r2SCAN+rVV10 run on Br-covered Mo(211) at a coverage of 16.5 Br atoms/nm², starting from the clean surface, in-plane supercell area: 0.97 nm2 (remark: a rebuilt layer, which a real surface needn't reach; from a provisional projection; r2SCAN+rVV10's magnetism here may be an artefact) finished: mean ICOHP before the modification step for the back bonds to molybdenum that remain intact, at a lifted surface molybdenum atom bonded to 4 of the added bromine atoms = -2.27 eV, post-modification mean ICOHP of intact back-bonds to Mo, for lifted surface Mo bonded to 4 added Br = -0.79 eV